Simulation summary

Within harmonic transition-state theory on RPBE//rev-vdW-DF2, the reaction Sc(cyclo[CCHCHCHCH])(Cp)* → Sc(Cp)* + cyclo[CCHCHCHCH]* on Sc/Si-terminated ScSi(010) (axes c < a < b) (remark: a much lower path may exist; no saddle, and the path may rise further) is found to have a log10 of the forward rate coefficient in s⁻¹ at 200 °C of -9.5, a log10 of the forward rate coefficient in s⁻¹ at 300 °C of -5.4, a log10 of the forward rate coefficient in s⁻¹ at 400 °C of -2.5 and a log10 of the reverse rate coefficient in s⁻¹ per surface site at 300 °C, for unit coverages of the reacting species of 5.0.
the reaction SiH3Cl* → SiH2Cl* + H* on Si-terminated Mo3Si(110) precovered with 5.9 I per nm² (1.35 nm² cell) was studied in harmonic transition-state theory on RPBE//rev-vdW-DF2 (remark: the layer rearranges into a higher form than its reference, and a lower one may exist; getting through the layer probably has a higher barrier; the reactant is unbound in this method, so this means little), where its log10 of the forward rate coefficient in s⁻¹ at 200 °C equals -3.8, its log10 of the forward rate coefficient in s⁻¹ at 300 °C equals -1.2 and its log10 of the forward rate coefficient in s⁻¹ at 400 °C equals 0.6.
Within harmonic transition-state theory on r²SCAN+rVV10//rev-vdW-DF2, the reaction Ru(chd)(CO)3* → Ru(cyclo[CH2CHCHCHCHCH])(CO)3* + H* on Ru/Si-terminated CsCl-type RuSi(110) (chd: 1,3-cyclohexadiene) (remark: the same calculation in rev-vdW-DF2 missed its lab check on barriers; the barrier may be too low, as DFT didn't follow the whole path; the barrier may be far too high, as the path may not begin at the reactant's lowest pose) is found to have a log10 of the forward rate coefficient in s⁻¹ at 200 °C of -7.2, a log10 of the forward rate coefficient in s⁻¹ at 300 °C of -3.3, a log10 of the forward rate coefficient in s⁻¹ at 400 °C of -0.6 and a reactive sticking coefficient at 300 °C (log10) of -5.3.
Within harmonic transition-state theory on r²SCAN+rVV10//rev-vdW-DF2, the Al(CH3)2ClI* → Al(CH3)2I* + Cl* step on a η2-CuAl(001) slab with Al/Cu termination, Miller indices referred to axes b < c < a (remark: the same calculation in rev-vdW-DF2 missed its lab check on barriers) is found to have a log10 of the forward rate coefficient in s⁻¹ at 200 °C of 5.5, a log10 of the forward rate coefficient in s⁻¹ at 300 °C of 6.7, a log10 of the forward rate coefficient in s⁻¹ at 400 °C of 7.6 and a log10 of the reverse rate coefficient in s⁻¹ per surface site at 300 °C, for unit coverages of the reacting species of 4.5.
Within harmonic transition-state theory on rev-vdW-DF2, the reaction Cu(Me-amd)* → Cu* + Me-amd* on Al-terminated θ-CuAl2(001) precovered with 6.2 C2H5 per nm² (1.46 nm² cell, Me-amd: N,N'-dimethylacetamidinate) (remark: this method missed its lab check on clean surfaces' barriers; the surface itself rearranges; the layer rearranges into a higher form than its reference, and a lower one may exist; the layer has a lower arrangement that the search missed; the barrier may be far too high, as the path may not begin at the reactant's lowest pose; the saddle has no imaginary mode on a rigid slab; may be too fast, as any rise to the separated fragments isn't counted) is found to have a log10 of the forward rate coefficient in s⁻¹ at 200 °C of 7.5, a log10 of the forward rate coefficient in s⁻¹ at 300 °C of 8.2 and a log10 of the forward rate coefficient in s⁻¹ at 400 °C of 8.7.
the reaction Si3H8* → SiH3SiHSiH3* + H* on Si-terminated NbSi2(10-12) precovered with 7.8 CH3 per nm² (1.53 nm² cell) was studied in harmonic transition-state theory on optB88-vdW//rev-vdW-DF2 (remark: the same calculation in rev-vdW-DF2 missed its lab check on clean surfaces' barriers; the surface itself rearranges; it may split as it lands; the barrier may be too high, as the path starts above the reactants' lowest state; the layer rearranges into a higher form than its reference, and a lower one may exist; may include a further rebuilding of the surface), where its log10 of the forward rate coefficient in s⁻¹ at 200 °C equals -5.4, its log10 of the forward rate coefficient in s⁻¹ at 300 °C equals -2.6 and its log10 of the forward rate coefficient in s⁻¹ at 400 °C equals -0.7.
the reaction HCOOH* → CHOH* + O* on Rh(111) precovered with 1.3 hfac per nm² (1.57 nm² cell, hfac: hexafluoroacetylacetonate) was studied in harmonic transition-state theory on rev-vdW-DF2 (remark: this method missed its lab check on clean surfaces' barriers; the barrier may be too high, as the path starts above the reactants' lowest state), where its log10 of the forward rate coefficient in s⁻¹ at 200 °C equals 1.6, its log10 of the forward rate coefficient in s⁻¹ at 300 °C equals 3.5, its log10 of the forward rate coefficient in s⁻¹ at 400 °C equals 4.8 and its log10 of the reverse rate coefficient in s⁻¹ per surface site at 300 °C, for unit coverages of the reacting species equals 5.5.
Within harmonic transition-state theory on RPBE//rev-vdW-DF2, the reaction TiCpCl3* + SiH3* → TiCpCl2* + SiH3Cl* on Si/Ti-terminated C54-TiSi2(131) (axes a < b < c) (remark: a much lower path may exist) is found to have a log10 of the forward rate constant in s⁻¹ at 200 °C, per site at unit coverages of -7.1, a log10 of the forward rate constant in s⁻¹ at 300 °C, per site at unit coverages of -3.7, a log10 of the forward rate constant in s⁻¹ at 400 °C, per site at unit coverages of -1.3 and a log10 of the reverse rate coefficient in s⁻¹ per surface site at 300 °C, for unit coverages of the reacting species of -8.7.
the reaction SiHCl3* → SiCl3* + H* on Ni/Si-terminated NiSi(111) precovered with 1.7 CH2CHCH2 per nm² (1.16 nm² cell) was studied in harmonic transition-state theory on r²SCAN+rVV10//rev-vdW-DF2 (remark: the same calculation in rev-vdW-DF2 missed its lab check on clean surfaces' barriers; may be too fast, as any rise to the separated fragments isn't counted), where its log10 of the forward rate coefficient in s⁻¹ at 200 °C equals 10.8, its log10 of the forward rate coefficient in s⁻¹ at 300 °C equals 11.0 and its log10 of the forward rate coefficient in s⁻¹ at 400 °C equals 11.1.
the reaction Al(CH3CH(CH2)CH3)2* + Ti(CH3)Cl3* → Al(CH3CH(CH2)CH3)2Cl* + Ti(CH3)Cl2* on Al-terminated Al3Ti(110) was studied in harmonic transition-state theory on optB88-vdW//rev-vdW-DF2 (remark: the same calculation in rev-vdW-DF2 missed its lab check on barriers; only an estimate, as no saddle converged), where its log10 of the forward rate constant in s⁻¹ at 200 °C, per site at unit coverages equals 7.6, its log10 of the forward rate constant in s⁻¹ at 300 °C, per site at unit coverages equals 8.5, its log10 of the forward rate constant in s⁻¹ at 400 °C, per site at unit coverages equals 9.2 and its log10 of the reverse rate coefficient in s⁻¹ per surface site at 300 °C, for unit coverages of the reacting species equals 11.3.
Within harmonic transition-state theory on optB88-vdW//rev-vdW-DF2, hydrogen transfer from adsorbed CHCHC to the Si-terminated HfSi(210) surface (b < c < a setting) to form adsorbed CCHC (remark: the same calculation in rev-vdW-DF2 missed its lab check on barriers) is found to have a log10 of the forward rate coefficient in s⁻¹ at 200 °C of 0.9, a log10 of the forward rate coefficient in s⁻¹ at 300 °C of 3.1, a log10 of the forward rate coefficient in s⁻¹ at 400 °C of 4.6 and a log10 of the reverse rate coefficient in s⁻¹ per surface site at 300 °C, for unit coverages of the reacting species of 7.4.
Co–CH2CHCH bond cleavage in adsorbed Co(CH2CHCH), giving Co* + CH2CHCH*, on Co/Si-terminated CoSi2(110) was studied in harmonic transition-state theory on optB88-vdW//rev-vdW-DF2 (remark: the same calculation in rev-vdW-DF2 missed its lab check on barriers; the barrier may be far too high, as the top wasn't joined to the reactant; no saddle, as the path falls straight to the products), where its log10 of the forward rate coefficient in s⁻¹ at 200 °C equals 8.8, its log10 of the forward rate coefficient in s⁻¹ at 300 °C equals 9.6, its log10 of the forward rate coefficient in s⁻¹ at 400 °C equals 10.1 and its log10 of the reverse rate coefficient in s⁻¹ per surface site at 300 °C, for unit coverages of the reacting species equals 3.4.
Within harmonic transition-state theory on rev-vdW-DF2, CCHCHC(C)C* → CCHCHCC* + C* on O-precovered Ir(211) (3.7 O/nm²) (surface cell area 1.09 nm²) (remark: this method missed its lab check on clean surfaces' barriers; the layer rearranges into a higher form than its reference, and a lower one may exist) is found to have a log10 of the forward rate coefficient in s⁻¹ at 200 °C of -0.8, a log10 of the forward rate coefficient in s⁻¹ at 300 °C of 1.7, a log10 of the forward rate coefficient in s⁻¹ at 400 °C of 3.5 and a log10 of the reverse rate coefficient in s⁻¹ per surface site at 300 °C, for unit coverages of the reacting species of -0.5.
Within harmonic transition-state theory on RPBE//rev-vdW-DF2, the reaction MoCp2Cl2* → MoCp2Cl* + Cl* on Mo(110) precovered with 6.8 Cl per nm² (surface cell area 1.75 nm²) (remark: an adsorbed state may be short-lived; no saddle, as the path falls straight to the products; may be too fast, as any rise to the separated fragments isn't counted; the reactant is unbound in this method, so this means little) is found to have a log10 of the forward rate coefficient in s⁻¹ at 200 °C of 11.7, a log10 of the forward rate coefficient in s⁻¹ at 300 °C of 11.8 and a log10 of the forward rate coefficient in s⁻¹ at 400 °C of 11.9.
AlH3(N(CH3)3)* → AlH2(N(CH3)3)* + H* on Al-terminated NiAl(100) was studied in harmonic transition-state theory on optB88-vdW//rev-vdW-DF2 (remark: the same calculation in rev-vdW-DF2 missed its lab check on barriers), where its log10 of the forward rate coefficient in s⁻¹ at 200 °C equals 8.3, its log10 of the forward rate coefficient in s⁻¹ at 300 °C equals 9.2, its log10 of the forward rate coefficient in s⁻¹ at 400 °C equals 9.8, its log10 of the reverse rate coefficient in s⁻¹ per surface site at 300 °C, for unit coverages of the reacting species equals 8.9 and its reactive sticking coefficient at 300 °C (log10) equals 0.0.
Within harmonic transition-state theory on rev-vdW-DF2, the reaction RuCp2* → Ru(Cp)* + (Cp)* on Al-terminated RuAl(100) precovered with 3.1 CH3CH(CH2)CH3 per nm² (surface cell area 1.61 nm²) (remark: this method missed its lab check on clean surfaces' barriers; DFT didn't follow the whole path; may be too fast, as any rise to the separated fragments isn't counted) is found to have a log10 of the forward rate coefficient in s⁻¹ at 200 °C of -16.7, a log10 of the forward rate coefficient in s⁻¹ at 300 °C of -11.5, a log10 of the forward rate coefficient in s⁻¹ at 400 °C of -7.9 and a log10(sr) at 300 °C, with sr the reactive sticking coefficient without blocking by the layer of -23.2.
Within harmonic transition-state theory on RPBE//rev-vdW-DF2, HCOOH(ads) → COOH(ads) + H(ads) on Ru(0001) at a CO precoverage of 5.9 nm⁻² (surface cell area 1.02 nm²) (remark: the barrier may be too high, as the path starts above the reactants' lowest state; the reactant is unbound in this method, so this means little) is found to have a log10 of the forward rate coefficient in s⁻¹ at 200 °C of 10.0, a log10 of the forward rate coefficient in s⁻¹ at 300 °C of 10.5 and a log10 of the forward rate coefficient in s⁻¹ at 400 °C of 10.9.
the reaction NiCp(NO)* → Ni(cyclo[CCHCHCHCH])(NO)* + H* on Ni-terminated δ-Ni2Si(100) (axes b < a < c) precovered with 13.4 Si per nm² (1.05 nm² cell) was studied in harmonic transition-state theory on rev-vdW-DF2 (remark: this method missed its lab check on clean surfaces' barriers; an adsorbed state may be short-lived; the surface itself rearranges; may be too fast, as any rise to the separated fragments isn't counted), where its log10 of the forward rate coefficient in s⁻¹ at 200 °C equals -4.8, its log10 of the forward rate coefficient in s⁻¹ at 300 °C equals -1.8 and its log10 of the forward rate coefficient in s⁻¹ at 400 °C equals 0.3.
Within harmonic transition-state theory on rev-vdW-DF2, the reaction Hf(N(CH3)2)3(NH)* → Hf(N(CH3)2)3N* + H* on Hf/N-terminated HfN(100) (remark: this method missed its lab check on barriers) is found to have a log10 of the forward rate coefficient in s⁻¹ at 200 °C of -3.4, a log10 of the forward rate coefficient in s⁻¹ at 300 °C of -0.6, a log10 of the forward rate coefficient in s⁻¹ at 400 °C of 1.3 and a log10 of the reverse rate coefficient in s⁻¹ per surface site at 300 °C, for unit coverages of the reacting species of 0.6.
Within harmonic transition-state theory on r²SCAN+rVV10//rev-vdW-DF2, the reaction CH3C(CH)(CH3)NH2* + O* → CH3C(C)(CH3)NH2* + OH* on W(110) (remark: the same calculation in rev-vdW-DF2 missed its lab check on barriers) is found to have a log10 of the forward rate constant in s⁻¹ at 200 °C, per site at unit coverages of -0.7, a log10 of the forward rate constant in s⁻¹ at 300 °C, per site at unit coverages of 1.7, a log10 of the forward rate constant in s⁻¹ at 400 °C, per site at unit coverages of 3.4 and a log10 of the reverse rate coefficient in s⁻¹ per surface site at 300 °C, for unit coverages of the reacting species of 6.2.
Within harmonic transition-state theory on optB88-vdW//rev-vdW-DF2, the reaction MoOCl3* → MoCl3* + O* on Si-terminated Mo5Si3(110) (remark: the same calculation in rev-vdW-DF2 missed its lab check on barriers; a bond is so stretched that an adsorbate may be little more than its pieces; the barrier may be far too high, as the path may not begin at the reactant's lowest pose) is found to have a log10 of the forward rate coefficient in s⁻¹ at 200 °C of 5.4, a log10 of the forward rate coefficient in s⁻¹ at 300 °C of 6.7 and a log10 of the forward rate coefficient in s⁻¹ at 400 °C of 7.6.
CH2CCH2O* → CHCCH2O* + H* on Co(0001) was studied in harmonic transition-state theory on r²SCAN+rVV10//rev-vdW-DF2 (remark: the same calculation in rev-vdW-DF2 missed its lab check on barriers), where its log10 of the forward rate coefficient in s⁻¹ at 200 °C equals 9.6, its log10 of the forward rate coefficient in s⁻¹ at 300 °C equals 10.1, its log10 of the forward rate coefficient in s⁻¹ at 400 °C equals 10.6 and its log10 of the reverse rate coefficient in s⁻¹ per surface site at 300 °C, for unit coverages of the reacting species equals 2.7.
Within harmonic transition-state theory on r²SCAN+rVV10//rev-vdW-DF2, the reaction Pt(CH2CHCH2)2* → Pt(CH2CHCH2)* + CH2CHCH2* on Si-terminated PtSi(011) (axes b < a < c) precovered with 5.7 Cl per nm² (surface cell area 1.58 nm²) (remark: the same calculation in rev-vdW-DF2 missed its lab check on clean surfaces' barriers; the saddle is mainly another motion than the bond's breaking; may be too fast, as any rise to the separated fragments isn't counted) is found to have a log10 of the forward rate coefficient in s⁻¹ at 200 °C of 8.0, a log10 of the forward rate coefficient in s⁻¹ at 300 °C of 8.9, a log10 of the forward rate coefficient in s⁻¹ at 400 °C of 9.6 and a log10(sr) at 300 °C, with sr the reactive sticking coefficient without blocking by the layer of -3.3.
Within harmonic transition-state theory on optB88-vdW//rev-vdW-DF2, the reaction Ta(N(CH3)2)5* → Ta(N(CH3)2)4* + N(CH3)2* on N-terminated ε-TaN(10-11) (remark: the same calculation in rev-vdW-DF2 missed its lab check on barriers) is found to have a log10 of the forward rate coefficient in s⁻¹ at 200 °C of 11.7, a log10 of the forward rate coefficient in s⁻¹ at 300 °C of 12.0, a log10 of the forward rate coefficient in s⁻¹ at 400 °C of 12.2 and a log10 of the reverse rate coefficient in s⁻¹ per surface site at 300 °C, for unit coverages of the reacting species of -11.1.
Within harmonic transition-state theory on RPBE//rev-vdW-DF2, the reaction IrCl* → Ir* + Cl* on Al/Ir-terminated IrAl(110) precovered with 3.9 I per nm² (surface cell area 1.02 nm²) is found to have a log10 of the forward rate coefficient in s⁻¹ at 200 °C of 7.1, a log10 of the forward rate coefficient in s⁻¹ at 300 °C of 8.1, a log10 of the forward rate coefficient in s⁻¹ at 400 °C of 8.8 and a log10 of the reverse rate coefficient in s⁻¹ per surface site at 300 °C, for unit coverages of the reacting species of 10.3.
Within harmonic transition-state theory on rev-vdW-DF2, the reaction Al(CH3CH(CH2)CH3)2Cl* → Al(CH3CH(CH2)CH3)Cl* + CH3CH(CH2)CH3* on Al-terminated D023-ZrAl3(110) (remark: this method missed its lab check on barriers; no saddle, as the path falls straight to the products) is found to have a log10 of the forward rate coefficient in s⁻¹ at 200 °C of 13.0, a log10 of the forward rate coefficient in s⁻¹ at 300 °C of 13.1, a log10 of the forward rate coefficient in s⁻¹ at 400 °C of 13.0, a log10 of the reverse rate coefficient in s⁻¹ per surface site at 300 °C, for unit coverages of the reacting species of 9.6 and a reactive sticking coefficient at 300 °C (log10) of 0.0.
Within harmonic transition-state theory on optB88-vdW//rev-vdW-DF2, the decomposition of surface-bound SiH4 to surface-bound SiH3 and H on Si-terminated IrSi(011) (b < a < c) bearing an Cl precoverage of 8.9 per nm² (surface cell area 1.57 nm²) (remark: the same calculation in rev-vdW-DF2 missed its lab check on clean surfaces' barriers) is found to have a log10 of the forward rate coefficient in s⁻¹ at 200 °C of 4.0, a log10 of the forward rate coefficient in s⁻¹ at 300 °C of 5.0, a log10 of the forward rate coefficient in s⁻¹ at 400 °C of 5.7 and a log10 of the reverse rate coefficient in s⁻¹ per surface site at 300 °C, for unit coverages of the reacting species of -1.6.